Within PBE, a lead dopant on an aluminum site (PbAl) in Al2YLaO6 (space group #155) (1-in-8 replacement) is found to have a total spin moment per cell of 1 Bohr magnetons and a maximum local spin moment of 0.242 Bohr magnetons.
Cd4Se2STe (space group #6) was studied in PET-OMat-S (machine-learned potential), where its atomic volume equals 30.4 Å³/atom.